Simulation summary

Within PET-OMat-S+D3(BJ) (machine-learned potential), orthorhombic Li2SiSe2S [Cmc21] is found to have a bulk modulus of 38 GPa.
In5Sn3 [P4/mmm] was studied in DFT (PBEsol), where its bulk modulus equals 49 GPa.
Within DFT (PBEsol), orthorhombic Zn2Al3GaSe4S4 [P222] is found to have a bulk modulus of 52 GPa.
Within MACE-MPA-0 (machine-learned potential), TiVNi2SiGe3 [C2/m] is found to have a bulk modulus of 158 GPa.
Within rVV10, Sn2BiSb3Te8 [R3m] is found to have a bulk modulus of 36 GPa.
Within PET-OMat-S (machine-learned potential), triclinic TaW3Co6 [P1] is found to have a bulk modulus of 251 GPa.
monoclinic Zn2Si2PSb2As [C2] was studied in DFT (PBEsol), where its bulk modulus equals 67 GPa.
orthorhombic MnCr2TaO8 [Cmmm] was studied in PET-OMat-S (machine-learned potential) (remark: not the ground state), where its bulk modulus equals 181 GPa.
monoclinic Ta2W4Mo [Cm] was studied in PET-OMat-S (machine-learned potential), where its bulk modulus equals 258 GPa.
Within MACE-MPA-0 (machine-learned potential), rhombohedral TaNb2Co9 [R-3m] is found to have a bulk modulus of 232 GPa.
Within PET-MAD-S 1.6 (machine-learned potential), monoclinic Mg3S2Te [Cm] is found to have a bulk modulus of 49 GPa.
triclinic Cd2Hg4SeS5 [P1] was studied in Stillinger-Weber (force field), where its bulk modulus equals 64 GPa.